Calculated properties

| formula | case | theory | remark | result |
|---|---|---|---|---|
| gaseous Mo(CO)4(SMe2) | name: tetracarbonyl(dimethyl sulfide)molybdenum | ωB97X-D3(BJ) | - | shortest centre–ligand Mo–C bond distance 1.919 Å; maximum centre-to-ligand Mo–C distance 2.042 Å; molybdenum–sulfur distance 2.494 Å; θ_min(C–Mo–C) 87 °; widest C–Mo–C angle 174 °; min ∠C-Mo-S 92 ° |
| gaseous MoCp(OH)2 | name: (cyclopentadienyl)dihydroxomolybdenum | ωB97X-D3(BJ) | a ground state's spin is unsure | shortest centre–ligand Mo–C bond distance 2.267 Å; maximum centre-to-ligand Mo–C distance 2.314 Å; shortest centre–ligand Mo–O bond distance 1.890 Å; maximum centre-to-ligand Mo–O distance 1.901 Å; smallest Cp(centroid)–Mo–O angle 121 °; max ∠(Cp–Mo–O) 126 ° |